[GGA-PBEsol] Mn3Al9Ga [Cm], close pair: density of states N(E) averaged over approximately EF ± 0.4 eV = 0.521 states/eV per atom, spin polarization ratio near the Fermi energy = 7.77 %, total magnetic moment per cell = 4.059 Bohr magnetons, largest atomic spin magnetic moment = 0.872 Bohr magnetons, binding energy Eb of the defect pair (negative for attraction) = -0.132 eV
[optB88-vdW] LaPd4Ga [Cmmm], Zn substituting for Ga, 1 in 6: density of states N(E) averaged over approximately EF ± 0.4 eV = 0.346 states/eV per atom
[HSE06 hybrid DFT] cubic Cu₃AsS₄ [P-43m, #215], neutral As-on-S antisite defect (As_S), 32 atoms/cell (remark: doubtful: a missing or small moment may come from starting with too little spin, or none): density of states N(E) averaged over approximately EF ± 0.4 eV = 0.210 states/eV per atom
[HSE06 hybrid DFT] monoclinic Mn₃Co₇Pt₂ [Pm, #6] (remark: doubtful: it relaxed to a cell whose proportions differ from the given one's by over 8%): density of states N(E) averaged over approximately EF ± 0.4 eV = 0.214 states/eV per atom, spin polarization ratio near the Fermi energy = -2.56 %, largest atomic spin magnetic moment = 4.171 Bohr magnetons
[rVV10] trigonal TaMoSe₂Te₂ [P3m1, #156], Sb on the Te site (Sb_Te) (site 1 of 4), 1 of 12 replaced: density of states N(E) averaged over approximately EF ± 0.4 eV = 0.671 states/eV per atom, spin polarization ratio near the Fermi energy = -0.88 %
[r2SCAN+rVV10] trigonal ZrWMo₂S₈ [P3m1, #156], Bi on the Mo site (Bi_Mo) (site 2 of 2), 1 of 8 replaced: density of states N(E) averaged over approximately EF ± 0.4 eV = 0.206 states/eV per atom
[r2SCAN meta-GGA] monoclinic MgNiSi₃ [C2/m, #12]: density of states N(E) averaged over approximately EF ± 0.4 eV = 0.230 states/eV per atom
[HISS] Ta5WMo6 [Immm]: density of states N(E) averaged over approximately EF ± 0.4 eV = 0.541 states/eV per atom
[GGA-PBEsol] rhombohedral Ti₈C₅ [R-3m, #166], Zn on the Ti site (Zn_Ti) (3-fold site), 1 of 16 replaced: density of states N(E) averaged over approximately EF ± 0.4 eV = 0.519 states/eV per atom
[rev-vdW-DF2] monoclinic ordered Zr₀.₅Ti₀.₅TeSe [P2/m, #10]: density of states N(E) averaged over approximately EF ± 0.4 eV = 0.416 states/eV per atom
[GGA-PBEsol] L12 VIr₃, W on the vanadium site (W_V), 1 of 8 replaced: density of states N(E) averaged over approximately EF ± 0.4 eV = 0.671 states/eV per atom
[HSE06 hybrid DFT] L12 CrPt3 [Pm-3m], Ca substituting for Cr, 1 in 8: density of states N(E) averaged over approximately EF ± 0.4 eV = 0.742 states/eV per atom, spin polarization ratio near the Fermi energy = 26.35 %, largest atomic spin magnetic moment = 3.469 Bohr magnetons
[r2SCAN meta-GGA] trigonal Zr₃Ni₄Si₂ [P31m, #157], neutral Ni-on-Zr antisite defect (Ni_Zr), 27 atoms/cell: density of states N(E) averaged over approximately EF ± 0.4 eV = 0.732 states/eV per atom
[EV93] monoclinic Zr₁₀MnSb₅ [C2, #5], neutral Zr-site vacancy (V_Zr) (15-fold site), 32 atoms/cell: density of states N(E) averaged over approximately EF ± 0.4 eV = 0.880 states/eV per atom, spin polarization ratio near the Fermi energy = 0.03 %, total magnetic moment per cell = 5.378 Bohr magnetons, largest atomic spin magnetic moment = 3.151 Bohr magnetons
[v2-sregTM] Sc3NiZn2 [P2/m]: density of states N(E) averaged over approximately EF ± 0.4 eV = 0.728 states/eV per atom
[r2SCAN+SOC] TaRuB [Pmma], neutral Ta vacancy (11-fold site), 36-atom cell: density of states N(E) averaged over approximately EF ± 0.4 eV = 0.327 states/eV per atom